When La₂Ni₄CuP₃ [P4̄m2] is calculated with r2SCAN, the NN Ni–Cu separation is 2.33 angstrom, the NN Ni–P separation is 2.33 angstrom and the NN La–Ni separation is 3.08 angstrom.
When Mo₂NiRh₉ [P1̄] is calculated with r2SCAN, the NN Mo–Rh separation is 2.60 angstrom, the NN Mo–Ni separation is 2.62 angstrom and the first-neighbor distance r(Rh–Rh) is 2.65 angstrom.
We ran r2SCAN+rVV10 on Ba2NpSe2S2 [I4/mmm] and found that its NN Np–S separation is 2.59 angstrom, its NN Np–Se separation is 2.79 angstrom and its NN Ba–Se separation is 3.18 angstrom.
We ran r2SCAN on Mg₅Rh₄Pt [P4/mmm] and found that its NN Mg–Rh separation is 2.67 angstrom and its NN Mg–Pt separation is 2.72 angstrom.
We ran r2SCAN on Sc₄PtAg [F4̄3m] and found that its NN Sc–Pt separation is 2.68 angstrom and its NN Sc–Ag separation is 2.96 angstrom.
When ScHf₅N₆ [C2/m] is calculated with r2SCAN, the NN Hf–N separation is 2.25 angstrom and the NN Sc–N separation is 2.25 angstrom.
When BiScO₃ (bismuth scandate) [R3̄] is calculated with r2SCAN, the NN Sc–O separation is 2.09 angstrom and the NN Bi–O separation is 2.31 angstrom.
We ran r2SCAN on Fe₄PdPt [F4̄3m] and found that its first-neighbor distance r(Fe–Fe) is 2.39 angstrom, its NN Fe–Pd separation is 2.81 angstrom and its NN Fe–Pt separation is 2.81 angstrom.
When HgPu(PO₄)₂ [C2/m] is calculated with r2SCAN+U, the NN P–O separation is 1.53 angstrom, the NN Hg–O separation is 2.01 angstrom and the NN Pu–O separation is 2.21 angstrom.
We ran r2SCAN on Nb₂Pd₆Pt [C2/m] and found that its first-neighbor distance r(Pd–Pd) is 2.68 angstrom, its NN Nb–Pd separation is 2.70 angstrom and its NN Nb–Pt separation is 2.74 angstrom.
We ran r2SCAN+rVV10 on BaSr₂MnS₄ [Cmcm] and found that its NN Mn–S separation is 2.36 angstrom, its NN Sr–S separation is 2.89 angstrom and its NN Ba–S separation is 3.25 angstrom.
When HfRhCuSn [F4̄3m] is calculated with r2SCAN, the NN Cu–Sn separation is 2.78 angstrom, the NN Hf–Rh separation is 2.78 angstrom and the NN Rh–Sn separation is 2.78 angstrom.
We ran r2SCAN+rVV10 on BaGeSe₂ [C2/c] and found that its NN Ge–Se separation is 2.53 angstrom and its NN Ba–Se separation is 3.23 angstrom.
We ran r2SCAN+rVV10 on Cs₃HoSc₂Te₆ [C2/m] and found that its NN Sc–Te separation is 2.97 angstrom, its NN Ho–Te separation is 3.06 angstrom and its NN Cs–Te separation is 3.71 angstrom.
We ran r2SCAN+U on NH₅VSe₂O₇ [P2₁/m] and found that its NN N–H separation is 1.02 angstrom, its NN H–O separation is 1.20 angstrom, its NN V–O separation is 1.63 angstrom and its NN Se–O separation is 1.71 angstrom.
When Sr(SeH)Br [C2/m] is calculated with r2SCAN+rVV10, the NN H–Se separation is 1.46 angstrom and the NN Sr–Br separation is 3.05 angstrom.